First-principles data

single Hf adatom at a close-packed step of fcc Co(100)
functional: transition-state theory on RPBE
remark: the same calculation in r2SCAN+rVV10 missed its lab check on barriers; the adatom is metastable, as it's lower once it enters or rearranges the surface
terrace hopping rate per path at 25 °C: 17000 s⁻¹
terrace hopping rate per path at 100 °C: 660000 s⁻¹
terrace hopping rate per path at 250 °C: 4.2e+07 s⁻¹
terrace hopping rate per path at 400 °C: 4.3e+08 s⁻¹

Sb adatom at a close-packed Cu(100) step
functional: transition-state theory on RPBE with r2SCAN+rVV10's prefactor
remark: the same calculation in r2SCAN+rVV10 missed its lab check on barriers
terrace hopping rate per path at 25 °C: 45 s⁻¹
terrace hopping rate per path at 100 °C: 6600 s⁻¹
terrace hopping rate per path at 250 °C: 1.9e+06 s⁻¹
terrace hopping rate per path at 400 °C: 4.4e+07 s⁻¹